DFT results

DFT-r2SCAN run on CoPdNi3 (010) (space group Cm, #8), t_film = 5.1 Å finished: E_vac − EF = 4.39 eV
DFT-HSE06 run on ordered Hf0.5Ti0.5GeO4 (space group Pm, #6), substitutional N on the O site (N_O) (site 7 of 8), on 1 of 32 sublattice sites finished: substitution energy = 4.59 eV
DFT-HSE06 run on La2IrPt3Ga4 (space group P-4m2, #115), neutral interstitial H (H_i), 30 atoms per supercell finished: density of states N(E) averaged over approximately EF ± 0.4 eV = 0.430 states/eV per atom
B1WC run on ordered CuMg0.5Zn0.5P2O7 (space group C2, #5) finished: max. atomic spin moment ms = 0.760 μ_B
DFT-PBEsol run on PdNi3 (010) (space group C2/m, #12), t_film = 6.4 Å finished: density of states N(E) averaged over approximately EF ± 0.2 eV = 1.732 states/eV per atom, spin polarization around the Fermi energy = -76.37 %, max. atomic spin moment ms = 0.840 μ_B
DFT-r2SCAN run on ordered Ga0.75Al0.25N (space group Pmm2, #25), substitutional C on the N site (C_N) (next to 1 Al and 3 Ga), on 1 of 16 sublattice sites finished: calculated largest eigenvalue gap in the neighborhood of the Fermi level = 1.813 eV, calculated energy separation between the highest filled and lowest empty states = 0.215 eV [experiment: Ga0.75Al0.25N (alloy, amorphous): optical gap = 4.1 eV (film, from transmission cutoff near 300 nm, UV-visible transmission)]
DFT-PBEsol run on Np2Pt2In (space group P4/mbm, #127), substitutional Hf on the Np site (Hf_Np), on 1 of 12 sublattice sites (remark: not the ground state) finished: unit cell dimension a = 7.627 angstrom, cell parameter along the c axis = 3.618 angstrom, average distance from the dopant site to its 6 nearest neighbors = 2.815 angstrom, relative change in mean atomic volume = -1.028 %
PBEsol+DMFT run on L12 Ni3Ge (space group Pm-3m, #221), substitutional In on the Ge site (In_Ge), on 1 of 8 sublattice sites finished: highest long-lived on-site d-electron moment in the paramagnetic (PM) phase = 0.103 μ_B, maximum equal-time d-shell moment = 1.006 μ_B
DFT-r2SCAN run on SrMn2Si2 (space group Fmmm, #69) finished: density of states N(E) averaged over approximately EF ± 0.4 eV = 0.454 states/eV per atom, spin polarization around the Fermi energy = -12.69 %, Voigt–Reuss–Hill shear modulus = 56.37 GPa, VRH Young's modulus = 132.5 GPa, max. atomic spin moment ms = 3.933 μ_B, νH = 0.175
DFT-PBEsol run on YInSnBr6 (space group P312, #149) (remark: without LO-TO splitting) finished: highest phonon wavenumber at q = 0 (without LO–TO splitting) = 184 1/cm
r2SCAN+D3(BJ) run on GeHfO3 (11-20) (space group R3m, #160), t_film = 11.5 Å finished: electron affinity χ = 2.66 eV
DFT-r2SCAN run on MgCr5Te6Se2 (space group R3m, #160) finished: crystallographic density Dx = 5.553 g/cc, mean NN distance = 2.633 angstrom, unit cell dimension a = 7.949 angstrom, cell parameter along the c axis = 19.80 angstrom, mean interatomic distance between tellurium and its 4 nearest neighbouring atoms = 2.744 angstrom, mean interatomic distance between selenium and its 4 nearest neighbouring atoms = 2.581 angstrom
DFT-PBEsol run on Ti3Mo5 (010) (space group C2/m, #12), t_film = 9.0 Å finished: E_surf = 2.57 J/m²
MACE-MPA-0 (machine-learned potential) run on ordered Ba1.5Ca0.5Mg (space group P4/mmm, #123), neutral Ca vacancy defect (Vac_Ca), relative to the pure elements, supercell of 24 atoms finished: formation energy = 0.63 eV
DFT-r2SCAN run on MgCu9Sn2 (space group C2/m, #12) finished: unit cell dimension a = 8.624 angstrom, lattice parameter b = 4.979 angstrom, cell parameter along the c axis = 8.475 angstrom
DFT-r2SCAN run on Ru3Sn7 (space group Im-3m, #229), substitutional Si on the Sn site (Si_Sn) (7-fold site), on 1 of 28 sublattice sites finished: calculated energy separation between the highest filled and lowest empty states = 0.000 eV